First-principles data

Formula & System & Theory & Result \\
\hline
gaseous PbOCl2⁺ & doublet, cation of: dichlorooxolead & ωB97X-D3(BJ) & d(Pb–O) 2.021 Å; r(Pb-Cl) (center to ligand) 2.292 Å; Cl-Pb-Cl bond angle 124 degrees; bond angle ∠(Cl–Pb–O) 118 degrees \\
gaseous PbOCl & name: chlorooxolead & ωB97X-D3(BJ) & d(Pb–O) 2.096 Å; d(Pb–Cl) 2.436 Å; bond angle ∠(Cl–Pb–O) 93 degrees \\
gaseous Pb(OH)3 & name: trihydroxolead & ωB97X-D3(BJ) & r(Pb-O) (center to ligand) 2.085 Å; smallest oxygen–lead–oxygen angle 105 degrees; maximum O–Pb–O valence angle 106 degrees \\
gaseous Pb(OH)⁺ & singlet, cation of: hydroxolead & ωB97X-D3(BJ) & d(Pb–O) 1.973 Å \\